Simulation summary

r²SCAN run on antifluorite Mg2Sn [Fm-3m] finished: formation energy from the elements = -0.3 eV/atom; vs experimental value: formation enthalpy -76.57 kJ/mol
r²SCAN+rVV10 run on KCdSb [#194] finished: formation energy from the elements = -0.5 eV/atom
r²SCAN run on YRhIn2 [#63] finished: formation energy from the elements = -0.7 eV/atom
r²SCANh run on Ag7Cd16Ga9S32 [#8], nonmagnetic calculation finished: formation energy from the elements = -0.7 eV/atom
PBEsol run on Bi4InTe7 [#164] finished: formation energy from the elements = -0.2 eV/atom
r²SCAN+rVV10 run on C40 NbSi2 [P6222] finished: formation energy from the elements = -0.6 eV/atom; vs experimental value: formation enthalpy -138.1 kJ/mol (hexagonal, 298 K)
r²SCAN run on LaIrO3 [#62] finished: formation energy from the elements = -2.2 eV/atom
r²SCAN run on ReSi17N24 [Pm] finished: formation energy from the elements = -1.1 eV/atom
r²SCAN run on AgMgGaTe3 [#122] finished: formation energy from the elements = -0.6 eV/atom
r²SCAN+rVV10 run on ZrTiTe3 [#163] finished: formation energy from the elements = -1.0 eV/atom
r²SCAN run on Ta3Nb [#225] finished: formation energy from the elements = 0.0 eV/atom
r²SCAN+rVV10 run on YAlO3 [P63cm], no spin finished: formation energy from the elements = -3.6 eV/atom; vs experimental value: YAlO3 (perovskite, Pnma): formation enthalpy -1813.4 kJ/mol (298 K)
r²SCAN+rVV10 run on BaLa3Te4 [#65] finished: formation energy from the elements = -1.9 eV/atom
r²SCAN run on CdZn4S5 [P3m1] finished: formation energy from the elements = -0.9 eV/atom
r²SCAN+rVV10 run on TaPtTe5 [#63] finished: formation energy from the elements = -0.4 eV/atom
r²SCAN run on TaWMo [#42] finished: formation energy from the elements = -0.1 eV/atom
r²SCAN run on Ba2ScPaO6 [#225] finished: formation energy from the elements = -3.6 eV/atom
r²SCAN run on WNiP2 [P63/mmc] finished: formation energy from the elements = -0.5 eV/atom
r²SCAN+rVV10 run on BiCoS [#198] finished: formation energy from the elements = -0.2 eV/atom
r²SCAN run on BaMn3O6 [C2/m] finished: formation energy from the elements = -2.3 eV/atom
r²SCAN+rVV10 run on fcc Co finished: formation energy from the elements = 0.0 eV/atom; vs experimental value: formation enthalpy 0.11 kcal/mol, or 0.00477 eV/atom (β, fcc, 298 K, relative to hexagonal α-Co)
r²SCAN run on EuIrGa3 [#221] finished: formation energy from the elements = -0.6 eV/atom
r²SCAN run on CaNi2Zn3 [P6/mmm] finished: formation energy from the elements = -0.3 eV/atom
r²SCAN run on SrCu2Ga3 [P6/mmm] finished: formation energy from the elements = -0.3 eV/atom
r²SCAN+rVV10 run on EuBr3 [#63] finished: formation energy from the elements = -1.8 eV/atom; vs experimental value: formation enthalpy -779 kJ/mol (298 K)
r²SCAN+rVV10 run on Sc2RuCu [#123] finished: formation energy from the elements = -0.5 eV/atom
r²SCAN run on MnPt6Zn5 [#65] finished: formation energy from the elements = -0.6 eV/atom
r²SCAN+rVV10 run on Cu2BeSnTe4 [#31] finished: formation energy from the elements = -0.2 eV/atom
HSE06 run on Sr15CaSn16O48 [I-42m] finished: formation energy from the elements = -2.3 eV/atom
r²SCAN+rVV10 run on K4ZrTe4 [#137] finished: formation energy from the elements = -1.2 eV/atom
r²SCAN run on Ac3Pt8Au [#160] finished: formation energy from the elements = -1.0 eV/atom
r²SCAN run on CaMoN2 [P63/mmc], no spin finished: formation energy from the elements = -1.1 eV/atom